Computed values

compound & space group & case & method & result \\
\hline
Ta2B & I4/mcm, No. 140 & - & r2SCAN & magnetization M 0.0 μB/atom \\
CaFeO4 & I41/amd, No. 141 & - & r2SCAN+U & ρ_calc 3.27 g/cm^3; formation energy ΔEcp relative to the most competing phases 224 meV/atom \\
YTi5Pt5AuSnGe5 & Pmm2 & - & r2SCAN & shear modulus 63 GPa; modulus of elasticity 164 GPa \\
MgGe3O7 & P-1 & - & HSE06 & computed energy band gap 4.0 eV \\
AgHfIrS4 & Imma & - & r2SCAN+rVV10 & magnetization M 0.0 μB/atom \\
In4AsP3 & P-43m & (110) surface & r2SCAN+rVV10 & surface energy per unit area 0.8 J m⁻² \\
AlPoI & Pmn21, No. 31 & Be-on-Al substitution & r2SCAN+rVV10 & acceptor-related photoluminescence bandwidth (room temperature) 0.36 eV \\
TiMnSn4 & P6222 & - & r2SCAN & magnetization M 0.5 μB/atom \\
In3Al2F9 & P63/m, No. 176 & - & HSE06 & computed minimum direct band gap 4.88 eV \\
Ta3AuC2Sb & P21/m, No. 11 & - & PBEsol & shear modulus 86 GPa; modulus of elasticity 224 GPa \\
SrYSb & P4/nmm & - & r2SCAN+rVV10 & K0 44 GPa \\
Hf5Co2Ni10 & Imm2, No. 44 & He at an interstitial site & r2SCAN & E_bind (single He interstitial) -1.18 eV; ΔV_rel(He_i) 2.5 Å³; change in total magnetic moment of the cell on adding one He atom -0.14 Bohr magnetons \\